Calculated properties

NbTl₃Se₄ in I-43m / r²SCAN+rVV10 / K0 26 GPa
silicon ditelluride in P2₁/c / G0W0 with spin-orbit coupling / calculated VBM–CBM gap 1.80 eV
MoHgAsPSe₂ in P3m1 / r²SCAN+rVV10 / ρ 6.92 g/cc / energy of cohesion 3.47 eV atom⁻¹
WCrCoO₆ in P312 / hybrid DFT (HSE06) / calculated smallest valence-to-conduction band separation at the same k-point 2.42 eV